Simulation summary

1. TiV3Rh4 (I4/mmm): MACE-MPA-0 (machine-learned potential) (remark: doubtful: the cell and its end members may not have kept one structure) TiRh–VRh mixing energy (P4/mmm endmembers as reference) 22.03 meV atom⁻¹